First-principles data

According to LDA, trigonal GeTaCSn [P3m1, No. 156] (remark: doubtful: it includes the strain energy of another functional's geometry) has a formation energy per atom of 0.63 eV/atom. According to r2SCAN+rVV10, rhombohedral K2BiPb3 [R-3m, No. 166] (remark: doubtful: it includes the strain energy of another functional's geometry) has a formation energy per atom of -0.30 eV/atom.